Formula  System  Functional  Remark  Mean Mn nearest-neighbour bond length [Å]  Shortest distance from Mn to an atom in its first coordination shell [Å]  Largest first-shell Mn–neighbor separation [Å]  Displacement of the Mn atom from its ideal lattice site [Å]  Average nearest-neighbor distance of the replaced atom in the undoped crystal [Å]
InGaZnO4 (R3m) with Mn on 11.1% of the Ga sites (1.4×10²¹ cm⁻³)  crystal with Ga and Zn in separate layers, periodic array of neutral dopants, at the undoped r2SCAN lattice, site symmetry m  r2SCAN  not checked against measurements; the cell's shape limits the site symmetry  1.944  1.907  1.966  0.00  1.932